DFT results

PET-MAD predicts that WNiB2 [#62] (temperature: 1600) has a mean linear thermal expansion coefficient from 300 to 1600 K by molecular dynamics with a universal interatomic potential of 10.5 ×10⁻⁶ K⁻¹ and a thermal expansion anisotropy (max − min over the cell axes) from 300 K to 1600 K in MD with a universal interatomic potential of 3.5 ×10⁻⁶ K⁻¹.

PET-MAD gives TiVB3 [#51] (temperature: 1600) a mean linear thermal expansion coefficient from 300 to 1600 K by molecular dynamics with a universal interatomic potential of 9.5 ×10⁻⁶ K⁻¹ and a thermal expansion anisotropy (max − min over the cell axes) from 300 K to 1600 K in MD with a universal interatomic potential of 3.0 ×10⁻⁶ K⁻¹.

PET-MAD gives HfPtCu [Cmcm] (temperature: 1600) a mean linear thermal expansion coefficient from 300 to 1600 K by molecular dynamics with a universal interatomic potential of 10.3 ×10⁻⁶ K⁻¹ and a thermal expansion anisotropy (max − min over the cell axes) from 300 K to 1600 K in MD with a universal interatomic potential of 21.2 ×10⁻⁶ K⁻¹.